Simulation summary

When an O atom (bonded to 3 Hf at 2.01 to 2.21 Å; 2.9 Å from the defect's centre; 2.9 Å into the amorphous HfO2 from the SiO2/HfO2 interface nearest the channel's upper face) at an O vacancy (charge 0; 3.5 Å into the amorphous HfO2 from the SiO2/HfO2 interface nearest the channel's upper face) in a stack of HfO2/SiO2 on Si(110) is calculated with PBEsol ΔSCF on HSE06 geometries (remark: atoms' shifts narrowly missed their lab check; one small model of the interface; not converged with the cell's size), the O 1s CLS vs. the same atom with the defect absent is -0.13 eV and the initial-state part of the defect-induced O 1s BE shift (same atom, with vs. without the defect) is -0.02 eV.
When the recoil ejection of Ru from the surface of uncovered Ru(10-10) substrate (0.92 nm² cell at 0 K, one run after an energy transfer of 8.388 eV knocks the outermost Ru outward along the normal, initially 8 Ru–Ru bonds to the surface) is calculated with r2SCAN molecular dynamics, the potential energy change at 14.47 fs is 1.04 eV, the potential energy change at 26.91 fs is 2.22 eV, the potential energy change at 43.72 fs is 3.68 eV, the potential energy change at 63.71 fs is 5.07 eV, the potential energy change at 84.07 fs is 6.14 eV and the potential energy change at 114.57 fs is 7.02 eV.
When Mo(C6H6)2 adsorbed on Si-terminated tetragonal MoSi2(112) precovered with 19.4 Mo per nm² (1.65 nm² cell) is calculated with r2SCAN+rVV10//rev-vdW-DF2 (remark: the same calculation in rev-vdW-DF2 missed its lab check on clean surfaces; the surface itself rearranges; an adsorbed state may be short-lived), the E_ads (negative if bound) is -7.21 eV.
When an O atom (bonded to 2 In and 2 Zn; 3.43 Å from the defect) at an O vacancy holding one H (charge +1; as H on metal; the missing O was bonded to 4 Zn; nearest metals Zn at 1.9 Å, Zn at 2.0 Å, Zn at 2.1 Å, Zn at 2.1 Å and Zn at 3.5 Å) in amorphous indium zinc oxide with an atomic In:Zn ratio of 1:5 is calculated with LAK on r2SCAN geometries (remark: such values missed their lab check; a learned potential made the glass), the ¹⁷O C_Q is 1.37 MHz.
We ran DFT (r2SCAN) on Ge on In's site next to Zn on In's site in bixbyite In2O3 [Ia-3] (charge 0, on the In site with 6 O at 2.18 Å and the In site with 6 O at 2.13 to 2.23 Å, atom: Zn with 6 O at 2.03 to 2.55 Å, part of the defect) and found that its QTAIM atomic charge of Zn in the ground state is 1.35 e.
When an O atom (in GaHO; bonded to H and Ga, and to Hf of the surface) of the adsorbed product of the step O-H* + O-Ga(OH)2* → (O)2Ga(OH)* + H2O (earlier: GaMe3 binds at O-H and loses Me as CH4, then H2O replaces the grafted group's Me with OH, releasing CH4 (twice)) on hydroxylated monoclinic HfO2(-111), with 2.3 terminal OH and 2.3 bridging OH per nm² (coverage 0.76 per nm²) is calculated with PBEsol ΔSCF on r2SCAN+rVV10 geometries (remark: not checked against measurements; the product may have lower forms), the ΔEB(O 1s) relative to O bound to 2 H in H2O(g) is -2.55 eV.
When the reaction O-H* + ScCp3 → O-Sc(C5H5)2* + CpH (first ligand exchange) on (101)-oriented alpha-cristobalite SiO2 with a silanol number of 4.9 OH/nm2 (all single silanols) (cell area 1.63 nm²) is calculated with r2SCAN+rVV10, the ΔZPE (adsorbed reactants → transition state) is -0.11 eV, the ZPE correction to the TS energy (relative to separated reactants) is -0.15 eV and the zero-point energy correction to the reaction energy (separated reactants to separated products) is -0.05 eV.
We ran r2SCAN+rVV10//rev-vdW-DF2 on CHCHC(a) → C2H2(a) + C(a) on the rhodium (100) surface (remark: not checked against measurements) and found that its surface reaction energy ΔE, each adsorbate in its own cell is -1.29 eV.
When site-exchange disorder in lanthanum disilicide [I4_1/amd, tetragonal] (LRO parameter 0.74, ordered = 1, random = 0, no phonons, orientation-averaged) is calculated with PBEsol + Kubo-Greenwood (remark: not checked against measurements; from only two cells; the lattice partly rebuilt itself on relaxing; a cell changed shape, which a film might not allow; not fully relaxed), the residual (zero-temperature) resistivity is 125 μΩ cm.
When the complex formed by Ti on the Zr site and the O self-interstitial (Ti_Zr–O_i) in monoclinic zirconium(IV) oxide (charge +1, spin 1/2, about C1 symmetry, nucleus: O with 2 Zr at 2.06 to 2.08 Å and 1 Ti at 2.10 Å, 3.2 Å from the atom with the most spin) is calculated with hybrid DFT (HSE06), the oxygen-17 hyperfine interaction tensor eigenvalue closest to zero is -1.24 MHz, the principal component of A(¹⁷O) with the second-largest magnitude is -1.53 MHz, the ¹⁷O HFC principal value Aii (greatest in magnitude) is -10.0 MHz and the core correction A1c to the ¹⁷O Fermi-contact hyperfine coupling is 2.27 MHz.
We ran HISS on Cl on the C site (Cl_C) in 3C-carborundum [F-43m, cubic] (total magnetic moment 1 μB for q = +2 and 0 μB for q = +1) (remark: such values missed their lab check) and found that its luminescence band width at 0 K for capture of an electron by the defect with charge +2 is 0.26 eV and its emission linewidth at 0 K for hole capture by the +1 charge state is 0.27 eV.
When a surface Ni atom (bonded to 4 Si, and to I and Ti of the adsorbate; 0.2 Å above the adsorbate-free surface's top heavy atom) beside intact adsorbed TiI4 on clean NiSi(010) (Pnma setting, b the shortest axis) (adsorbate coverage of 0.89 per nm²) is calculated with r2SCAN ΔSCF on r2SCAN+rVV10 geometries (remark: its lab check passed, but had no case like this; the thin slab distorts; the surface is metastable, as it has a lower form; partly dissociated, with a bond stretched by over 18%; its calibration, in a metal, may not carry over; at best metastable, as a reacted form is lower), the Ni 2p3/2 core-level binding energy (CLBE, Fermi-level reference, aligned to one measured peak) is 853.11 eV.
When a Ga atom (with a share of the trapped electrons; neighbours O at 1.89, 1.95 and 1.95 Å; nearest metal Ga at 2.59 Å; 1.56 Å from the defect) at an O vacancy (charge 0; the missing O was bonded to 2 Ga and 1 Zn; nearest metals Ga at 1.5 Å, Ga at 1.6 Å, Zn at 2.2 Å, Zn at 3.6 Å and Zn at 3.6 Å) in a-In–Ga–Zn–O with cation ratio In:Ga:Zn = 1:4:1 is calculated with HSE06 on r2SCAN geometries (remark: such values missed their lab check; a learned potential made the glass), the ⁷¹Ga quadrupole coupling C_Q (eQV_zz/h) is -21.4 MHz and the quadrupole asymmetry parameter η is 0.41.
We ran r2SCAN+rVV10 on the reaction Si-O + HBr → Si-Br + H-O of one molecule with one Si-O bond in organosilicate glass (SiCOH) with CH3/Si = 1/3 (Si30C10O55H30 model) (single 1.62 Å bond picked for low TS energy, attacked Si 4-fold coordinated by O, leaving O 2-fold coordinated by Si, bond angle at that O 122°) (remark: the glass is a bond-switching model; rough, as the saddle's unstable mode wasn't resolved; the attacked bond doesn't fully break) and found that its ΔZPE‡ relative to the separated gas molecule and glass host is 0.07 eV.
When the aqueous cleavage of the Si-O bond of SiF3-OSi(OH)3 (a cluster model of SiO2) by OH⁻ (2 further explicit waters, etchant at 1 mol/L, associative path) is calculated with ωB97M-V/C-PCM//B3LYP-D4 (remark: this method missed its lab check; in ωB97M-V/SMD it lies below a neighboring minimum, so is no barrier from that side), the ΔG(separated reactants → transition state 2) for forming the Si–O bond at 25 °C is -75.5 kJ/mol.
When an O vacancy with added S near the interface of HfO2 on Si(001) (0.3 Å into the amorphous HfO2 from interface 1, the upper (001) face of Si against HfO2) is calculated with HISS (remark: one site in one model; the defect moves or rebonds away from this site; a nearby site is lower; includes a wider rearrangement of the stack; not checked against measurements), the E_bind (isolated S atom reference, EF = E_VBM(Si), > 0 if bound) is 6.26 eV and the S detachment energy to a free atom (electron chemical potential at Si midgap, positive if bound) is 4.85 eV.